Q: What does r2SCAN+rVV10 give for Cs2PaBr5Cl [I4mm]?
A: The shortest Pa–Cl bond length is 2.63 Å, the shortest Pa–Br bond length is 2.79 Å and the shortest Cs–Br bond length is 3.87 Å.

Q: What does r²SCAN give for Zr6ZnO [P-1]?
A: The 45 component of the elastic stiffness tensor in Voigt notation is -1.0 GPa, the 46 component of the elastic stiffness tensor in Voigt notation is 6.6 GPa and the 56 component of the elastic stiffness tensor in Voigt notation is -13.4 GPa.

Task: estimate the r2SCAN+U result for CuZrF6 [I4/mmm].
Answer: ΔHf -3.20 eV/atom

Q: What does r2SCAN+U give for columbite-(Mn) (MnNb2O6)?
A: The bulk modulus B0 is 147 GPa.

Q: What does r2SCAN+U give for Mg3Mn5O4(BO3)4 [P1]?
A: The energy above hull (E_hull) is 0.0 meV per atom and the calculated density is 3.88 g/cc.

Q: What does r2SCAN+rVV10 give for HgGaPaCl6 [P-31c]?
A: The shortest Pa–Cl bond length is 2.56 Å, the shortest Ga–Cl bond length is 2.96 Å and the shortest Hg–Cl bond length is 3.35 Å.

Q: What does r2SCAN shifted to the HSE06 gap give for PrTaO4 [P2_1/c]?
A: The long-wavelength refractive index is 2.09, the high-frequency relative permittivity is 4.35, the refractive index n (λ = 589 nm) is 2.13, the double refraction at long wavelengths is 0.038, the optical anisotropy Δn (589 nm) is 0.039 and the Abbe no. is 34.

Q: What does r²SCAN give for Mg4AgGa3 [Pmma]?
A: The ΔHf is -0.14 eV/atom.

Q: What does r²SCAN give for Sc2ZrRh3Si3 [Amm2]?
A: The lightness in the CIE L*a*b* color space is 74, the a* value is 2, the yellowness (b*) is -2 and the C*ab is 2.

Task: estimate the r²SCAN result for Sr2Au4In3 [Cmce].
Answer: plasma frequency 3.79 eV, √⟨v_F²⟩ 6.01 ×10⁵ m/s, λ × ρ0 21.9 ×10⁻¹⁶ Ω m², smallest intraband plasma frequency 3.58 eV, largest principal plasma frequency 4.08 eV and ρ × λ (best axis) 19.0 ×10⁻¹⁶ Ω m²

Q: What does r²SCAN give for Ni5Al3 [Pbam]?
A: The ΔHf is -0.56 eV/atom.

Q: What does r²SCAN give for AgIr4S8 [C2/m]?
A: The reflectivity at 450 nm is 40 %, the reflectivity at 550 nm is 35 %, the reflectivity at 633 nm is 36 % and the reflectivity at 650 nm is 36 %.

Q: What does r2SCAN+U+rVV10 give for CoCl2·6H2O [C2/m]?
A: The maximum local spin magnetic moment μ_spin within a sphere is 2.62 μB.

Q: What does r²SCAN give for La2O2(O2) [Immm]?
A: The volume is 16.5 A^3/atom.

Q: What does r²SCAN give for YAgIn2 [I4/mmm]?
A: The unscreened Drude plasma frequency ħω_p is 4.66 eV, the minimum principal-axis bare plasma energy ħω_p,min is 3.60 eV, the energy of the lowest-lying plasmon is 11.87 eV, the localised surface plasmon Q factor (−ε1/ε2) for 633 nm light is 0.29, the solar absorptance of an opaque sample is 34 % and the visible light transmittance of a 10 nm film is 21 %.

Task: estimate the r²SCAN result for Hf2PtGe2 [C2/m].
Answer: average Bader volume per Hf atom 14.7 Å³, average Bader volume per Pt atom 22.0 Å³ and average Bader volume per Ge atom 18.6 Å³